Computed values

| Formula | Symmetry | System | Theory | Result |
|---|---|---|---|---|
| solid solution of 12 mol% WSe2 in WS2, Nb-doped at a level of 10^20.6 cm⁻³, after growth at 1000 °C with anion share 0.75 | - | - | HSE06 with charged-cell correction | acceptor ionization energy 0.173 eV |
| K26Si6O25 | P3, #143 | - | r2SCAN | V/N 19.0 Å³/atom |
| NaTl2PO4 | P21/m | - | HSE06 | calculated band gap 4.08 eV |
| WAg2S4 | I-42m, #121 | - | r2SCAN+rVV10 | magnetic moment 0.00 μB per atom |
| negatively charged NV center with a side-site germanium atom in diamond strained by (−1%, −1%, 0%) with 0.7% carbon-13 abundance | - | - | VASP (PBE) and PyCCE | number of nuclear quantum memories per colour centre 0.196; inhomogeneous dephasing time T2* 3.29 µs; T2 1.37 ms |
| delafossite CuLaO2 | R-3m, #166 | - | r2SCAN+rVV10 | Debye sound velocity 2.36 km s⁻¹; fastest elastic wave speed in any crystal direction 6.17 km s⁻¹; minimum sound velocity over all directions 1.32 km s⁻¹; polycrystalline specific acoustic impedance ρv_L 28.1 MRayl; κ_min (Cahill, 300 K) 0.71 W m⁻¹ K⁻¹ |
| CuS (0001) | R-3m, #166 | alt. termination | r2SCAN | surface energy γ 0.46 J m-2 |
| Si: the Si(001) surface with 3 O and 1 H added, structure 0edd34 | - | - | Our DFT code (PBEsol) | E − E_initial -7.72 eV |